Calculated properties

compound  system  functional  remark  transition-state energy (relative to the separated reactants) [eV]  reverse barrier (from the adsorbed products) [eV]
dried amorphous SiO2, with strained, exposed Si and 1.4 free OH per nm²  reaction O-H* + SiMe3(NMe2) → O-SiMe3* + HNMe2 (first ligand exchange), 1.45 nm² cell  HSE06-D3(BJ)//r²SCAN+rVV10  r2SCAN+rVV10 missed its lab check on barriers; one patch of a glass that a learned potential made  -0.46  1.14